wurtzite OZn (P63mc) by r2SCAN, for one domain at 0 K → size of the longitudinal piezoelectric coefficient d along c 11.9 pC/N
Li2CaSnSe4 (I-42m) by r2SCAN, for one domain at 0 K → size of the longitudinal piezoelectric coefficient d along c 0.0 pC/N
CNNaS (Pca21) by PBEsol, for one domain at 0 K → size of the longitudinal piezoelectric coefficient d along c 2.8 pC/N
beta-GaHO2 (Pmn21) by r2SCAN, for one domain at 0 K → size of the longitudinal piezoelectric coefficient d along c 7.7 pC/N
GaNd3O6 (Cmc21) by r2SCAN, for one domain at 0 K → size of the longitudinal piezoelectric coefficient d along c 0.8 pC/N
AlF4Na (Cmcm) by a symmetry test for piezoelectricity → size of the longitudinal piezoelectric coefficient d along c 0.0 pC/N, largest coupling k² of a plate's longitudinal thickness vibration 0.0 %, largest longitudinal piezoelectric strain coefficient d 0.0 pC/N, largest longitudinal piezoelectric stress coefficient e 0.00 C/m², largest longitudinal piezoelectric voltage coefficient g 0 mV m/N, hydrostatic piezoelectric coefficient 0.0 pC/N
AsBa3Ga3O14Si2 (P321) by r2SCAN, for one domain at 0 K → size of the longitudinal piezoelectric coefficient d along c 0.0 pC/N
AsCaHMg (P3m1) by r2SCAN, for one domain at 0 K → size of the longitudinal piezoelectric coefficient d along c 216.5 pC/N
CaLi2O4Ti (I-42m) by r2SCAN, for one domain at 0 K → size of the longitudinal piezoelectric coefficient d along c 0.0 pC/N
CuScTe2 (P3m1) by r2SCAN, for one domain at 0 K → size of the longitudinal piezoelectric coefficient d along c 2.0 pC/N
F3NaSn (P63mc) by PBEsol, for one domain at 0 K → size of the longitudinal piezoelectric coefficient d along c 13.9 pC/N
Na2BaSnS4 (I-42d) by r2SCAN, for one domain at 0 K → size of the longitudinal piezoelectric coefficient d along c 0.0 pC/N
HfO3Pb (R3m) by r2SCAN, for one domain at 0 K → size of the longitudinal piezoelectric coefficient d along c 5.1 pC/N
PbZrO3 (R3c) by r2SCAN, for one domain at 0 K → size of the longitudinal piezoelectric coefficient d along c 26.1 pC/N
rhombohedral BaO3Ti (R3m) by PBEsol, for one domain at 0 K → size of the longitudinal piezoelectric coefficient d along c 14.6 pC/N
LiNa2PS4 (I-42m) by r2SCAN+rVV10, for one domain at 0 K → size of the longitudinal piezoelectric coefficient d along c 0.0 pC/N
CaH6MgOs (F-43m) by r2SCAN, for one domain at 0 K → size of the longitudinal piezoelectric coefficient d along c 0.0 pC/N
Ca2BiVO6 (Cmc21) by r2SCAN, for one domain at 0 K → size of the longitudinal piezoelectric coefficient d along c 1.8 pC/N
NaNbO3 (R3c) by r2SCAN, for one domain at 0 K → size of the longitudinal piezoelectric coefficient d along c 15.7 pC/N
KP2SbSe6 (P21) by r2SCAN+rVV10, for one domain at 0 K → size of the longitudinal piezoelectric coefficient d along c 0.0 pC/N
CuLaS2 (P3m1) by PBEsol, for one domain at 0 K → size of the longitudinal piezoelectric coefficient d along c 0.5 pC/N
wurtzite SeZn by r2SCAN, for one domain at 0 K → size of the longitudinal piezoelectric coefficient d along c 0.4 pC/N
P2RbSbSe6 (P21) by r2SCAN, for one domain at 0 K → size of the longitudinal piezoelectric coefficient d along c 0.0 pC/N
Li2S3Si (Cmc21) by r2SCAN, for one domain at 0 K → size of the longitudinal piezoelectric coefficient d along c 6.6 pC/N
O5PTa (P4/n) by a symmetry test for piezoelectricity → size of the longitudinal piezoelectric coefficient d along c 0.0 pC/N, largest coupling of a longitudinal thickness vibration 0.0 %, largest longitudinal piezoelectric strain coefficient 0.0 pC/N, largest longitudinal piezoelectric stress coefficient 0.00 C/m², largest transverse coefficient e31,f of a clamped film 0.00 C/m², largest longitudinal piezoelectric voltage coefficient 0 mV m/N
NaBe4TaO7 (F-43m) by r2SCAN, for one domain at 0 K → size of the longitudinal piezoelectric coefficient d along c 0.0 pC/N
Na6O5Zr (I4mm) by r2SCAN, for one domain at 0 K → size of the longitudinal piezoelectric coefficient d along c 6.6 pC/N
CO3Sr (P63mc) by r2SCAN, for one domain at 0 K → size of the longitudinal piezoelectric coefficient d along c 8.0 pC/N
O3Pr2 (P-4m2) by r2SCAN, for one domain at 0 K → size of the longitudinal piezoelectric coefficient d along c 0.0 pC/N
K3Nb3O6(BO3)2 (P31m) by r2SCAN, for one domain at 0 K → size of the longitudinal piezoelectric coefficient d along c 36.8 pC/N
F4H3Na (R32) by r2SCAN, for one domain at 0 K → size of the longitudinal piezoelectric coefficient d along c 0.0 pC/N
CuGaI4 (I-4) by r2SCAN+rVV10, for one domain at 0 K → size of the longitudinal piezoelectric coefficient d along c 0.0 pC/N